Computed values

Calculations on an O atom (bonded to 2 Ga and 1 Zn at 1.83 to 1.93 Å) in melt-quenched amorphous InGaZnO4 (quench rate 3 K/ps) (defect-free, melt-quenched sample 7) with HSE06 on r²SCAN geometries (remark: such values missed their lab check; a learned potential made the glass) yield a ¹⁷O quadrupolar coupling constant C_Q of 6.24 MHz.